Simulation summary

formula  space group  functional  contrast of the reflectance between polarisations at 350 nm [points]
cubic Li2AgIn  F-43m  r2SCAN  0